Compound; Space group; System; Functional; Result
HfZrN; Cmmm; -0.8% biaxial strain parallel to (100); PBE; "total DOS at the Fermi energy 0.462 states/eV per atom; average in-plane stress (tensile positive) -3.333 GPa"
CoNiAl2; P4/mmm; -; r2SCAN; lowest optical phonon frequency at Γ (imaginary shown as negative) 192.6 1/cm